Simulation summary

Calculations on YTiO3F [C2/m] with r2SCAN yield a magnetization M of 0.00 μB/atom.
With r2SCAN, we obtain for Zr2Co2GeTe [R3m] a magnetization M of 0.00 μB/atom.
Calculations on Mg15Ti2O14NF4 [Pm] with r2SCAN yield a magnetization M of 0.00 μB/atom.
With r2SCAN, we obtain for La2Sc2O5 [Imma] a magnetization M of 0.00 μB/atom.